According to rev-vdW-DF2, the elementary reaction Al(C2H5)3Br(ads) + ZrBr3(ads) → Al(C2H5)2Br(ads) + Zr(C2H5)Br3(ads) on the Al-terminated (110) surface of ZrAl3 (D0_23) has an Al–C distance in the transition state, breaking bond of 2.18 angstrom, a TS C···Zr distance (bond formation) of 3.71 angstrom, a ν‡ (magnitude of the imaginary frequency, fixed slab) of 254 cm^-1, a net adsorbate charge at the transition state from Bader analysis of -1.34 e and a zero-point energy contribution to the forward activation barrier of 0.00 eV.